DFT results

Compound	Case	Functional	Remark	Zinc-67 quadrupolar coupling C_Q [MHz]
a-Ga-Zn-O (cation ratio Ga:Zn = 1:5)	Zn atom (bonded to 3 O; to 4 O without the defect; 1.43 Å from the defect) at an O vacancy with one H 2.6 Å away (charge -1; as H on metal; the missing O was bonded to 1 Ga and 2 Zn; the metals nearest to the vacant site are Zn at 1.4 Å, Zn at 1.5 Å, Zn at 1.8 Å, Ga at 2.5 Å and Zn at 2.9 Å)	LAK on r2SCAN geometries	such values missed their lab check; a learned potential made the glass; it may ionize in a larger cell; metals trap two of the electrons, and in HSE06 such forms are almost never as stable as charge +1	-19.9